DFT results

Task: estimate the r2SCAN0 result for TaZr$_{3}$Ca$_{23}$RbO$_{32}$ [#8].
Answer: calculated band gap 6.6 eV